[vdW-DF2] ordered PtSSe0.75Te0.25 in Pm, neutral S vacancy defect (site 3 of 4), 24-atom cell: DOS within ~0.4 eV of EF = 0.293 states/eV per atom